Simulation summary

We ran PBEsol+DMFT on the (11-20) surface of TiTaZnC in R3m (4.6 Å film) and found that its largest screened d-shell local moment in the paramagnetic phase is 0.193 Bohr magnetons, its largest unscreened (instantaneous) d-shell local moment is 1.591 Bohr magnetons and its quasiparticle mass enhancement 1/Z is 1.087.

We ran AM05 on a substitutional Y impurity at the Ba site in barium gold tin antimonide (Ba₂Au₃SnSb₄) in #21 (site fraction 1/6) and found that its N(E) within ~0.4 eV of E_F is 0.322 states/eV per atom.

We ran DFT-PBEsol on the (110) surface of ScZrNi2 in Fm-3m (11.1 Å film) and found that its N(E) within ~0.2 eV of E_F is 0.869 states/eV per atom.

We ran DFT-r2SCAN on a neutral Ge vacancy in niobium cobalt germanide (NbCoGe) in #216 (supercell size: 48 atoms) and found that its mean outward displacement of first-shell atoms from the defect site is 0.024 angstrom and its largest displacement magnitude among host-lattice atoms is 0.036 angstrom.

When HfIrGa5 in P4/mmm is calculated with SevenNet-l3i5 (machine-learned potential) (remark: doubtful: it relaxed to a cell whose proportions differ from the given one's by over 8%), the bulk modulus B is 107 GPa.

When a neutral Ag vacancy (site 2 of 2) in silver manganese aluminum sulfide (Ag₂MnAlS₄) in #82 (supercell size: 32 atoms) is calculated with PBEsol+DMFT, the largest screened d-shell local moment in the paramagnetic phase is 4.120 Bohr magnetons and the largest unscreened (instantaneous) d-shell local moment is 4.228 Bohr magnetons.

We ran r2SCAN+SOC on a substitutional Ru impurity at the Sb site in Cu₃SbSe₄ in #121 (site fraction 1/4) (remark: doubtful: it includes the strain energy of another functional's geometry) and found that its energy of substitution is 0.42 eV.

We ran DFT-PBEsol on molybdenum ruthenium silicide (MoRu₃Si₂) in #123 and found that its N(E) within ~0.4 eV of E_F is 0.458 states/eV per atom.